DFT results

elementary step cyclo[C(CH2CH2)CHCHCHCHCH]* → cyclo[C(CHCH2)CHCHCHCHCH]* + H* on the Ru(10-15) surface by harmonic transition-state theory on optB88-vdW//rev-vdW-DF2 (remark: the same calculation in rev-vdW-DF2 missed its lab check on barriers) → base-10 logarithm of the forward reaction rate constant in s⁻¹ at 200 °C 8.8, base-10 logarithm of the forward reaction rate constant in s⁻¹ at 300 °C 9.5, base-10 logarithm of the forward reaction rate constant in s⁻¹ at 400 °C 10.1, log10 kb (s⁻¹ per site, unit coverages) at 300 °C 2.5
BH* + * → B* + H* on Ir(211), with * a surface site by harmonic transition-state theory on rev-vdW-DF2 (remark: this method missed its lab check on barriers; the saddle is mainly another motion than the bond's breaking) → base-10 logarithm of the forward reaction rate constant in s⁻¹ at 200 °C 10.9, base-10 logarithm of the forward reaction rate constant in s⁻¹ at 300 °C 11.3, base-10 logarithm of the forward reaction rate constant in s⁻¹ at 400 °C 11.6, log10 kb (s⁻¹ per site, unit coverages) at 300 °C 7.2
the reaction cyclo[CCH(O)CHCHCHCH]* + O* → cyclo[CCH(O)CCHCHCH]* + OH* on Mo(111) by harmonic transition-state theory on RPBE//rev-vdW-DF2 → log10 of the site-normalized forward rate constant in s⁻¹ at unit coverages, 200 °C -0.3, log10 of the site-normalized forward rate constant in s⁻¹ at unit coverages, 300 °C 2.1, log10 of the site-normalized forward rate constant in s⁻¹ at unit coverages, 400 °C 3.8, log10 kb (s⁻¹ per site, unit coverages) at 300 °C 3.3
NH3* + O* → NH2* + OH* on NiAl(110) (Al/Ni termination) by harmonic transition-state theory on optB88-vdW//rev-vdW-DF2 (remark: the same calculation in rev-vdW-DF2 missed its lab check on barriers) → log10 of the site-normalized forward rate constant in s⁻¹ at unit coverages, 200 °C 4.0, log10 of the site-normalized forward rate constant in s⁻¹ at unit coverages, 300 °C 5.4, log10 of the site-normalized forward rate constant in s⁻¹ at unit coverages, 400 °C 6.4, log10 kb (s⁻¹ per site, unit coverages) at 300 °C 9.9
splitting of surface-bound SiBrCl2 into surface-bound SiBrCl and one chlorine adatom on the silicon/titanium-terminated (131) face of C54 TiSi2 (a-axis shortest, c-axis longest) by harmonic transition-state theory on rev-vdW-DF2 (remark: this method missed its lab check on barriers) → base-10 logarithm of the forward reaction rate constant in s⁻¹ at 200 °C 10.7, base-10 logarithm of the forward reaction rate constant in s⁻¹ at 300 °C 11.0, base-10 logarithm of the forward reaction rate constant in s⁻¹ at 400 °C 11.3, log10 kb (s⁻¹ per site, unit coverages) at 300 °C 0.8
CH3CH2NHCH3(a) → CH3CHNHCH3(a) + H(a) on the Rh(111) facet by harmonic transition-state theory on RPBE//rev-vdW-DF2 → base-10 logarithm of the forward reaction rate constant in s⁻¹ at 200 °C 5.9, base-10 logarithm of the forward reaction rate constant in s⁻¹ at 300 °C 7.1, base-10 logarithm of the forward reaction rate constant in s⁻¹ at 400 °C 8.0, log10 kb (s⁻¹ per site, unit coverages) at 300 °C 6.1, log10 γ at 300 °C, γ = reaction probability per gas-surface collision -8.5
MoSi2(112) surface reaction SiH2I2* → SiH2I* + I* (tetragonal structure, Si-terminated slab, 16.9 at./nm² of preadsorbed Si), 1.24 nm² cell by harmonic transition-state theory on rev-vdW-DF2 (remark: this method missed its lab check on clean surfaces' barriers; the surface itself rearranges; the layer rearranges into a lower form than its reference; the layer has a lower arrangement that the search missed; counts from the reactant's rearranged layer) → base-10 logarithm of the forward reaction rate constant in s⁻¹ at 200 °C 10.5, base-10 logarithm of the forward reaction rate constant in s⁻¹ at 300 °C 10.9, base-10 logarithm of the forward reaction rate constant in s⁻¹ at 400 °C 11.1, log10 kb (s⁻¹ per site, unit coverages) at 300 °C -1.9
WOCl2* → WOCl* + Cl* on the Si-terminated tetragonal WSi2(112) surface by harmonic transition-state theory on r2SCAN+rVV10//rev-vdW-DF2 (remark: the same calculation in rev-vdW-DF2 missed its lab check on barriers) → base-10 logarithm of the forward reaction rate constant in s⁻¹ at 200 °C 11.6, base-10 logarithm of the forward reaction rate constant in s⁻¹ at 300 °C 11.8, base-10 logarithm of the forward reaction rate constant in s⁻¹ at 400 °C 12.0, log10 kb (s⁻¹ per site, unit coverages) at 300 °C 2.4